First-principles data

With DFT (r2SCAN), we obtain for a neutral Ni vacancy in YNi6Ge6 (P-31m) (39-atom cell, from the pure elements) a formation enthalpy of 0.9 eV.

Calculations on a neutral Te vacancy (5-fold site) in Sr2HfTe4 (Pbam) (28-atom cell, from the pure elements) with DFT (r2SCAN) yield a formation enthalpy of 3.5 eV.